Computed values

We ran PBEsol on Y3ScCu4 (Im-3m) (-3% biaxial strain in the (001) plane) and found that its density of states within about 0.2 eV of the Fermi level is 0.636 states/eV per atom.

We ran PBE on GeSi2O6 (C2) (-0.5% biaxial strain in the (001) plane) and found that its energy relative to the unstrained cell is 0.309 meV/atom and its mean in-plane stress, positive in tension is -0.379 GPa.

When CaGe4S5 (I4/mmm) is calculated with vdW-DF-C09, the formation energy is -0.93 eV per atom.

We ran r²SCAN on SnGeSi₂O₈ (C2) (+2% (010) biaxial strain, out-of-plane dimension fixed) and found that its energy relative to the unstrained cell is 0.605 meV/atom and its mean in-plane stress, positive in tension is 0.762 GPa.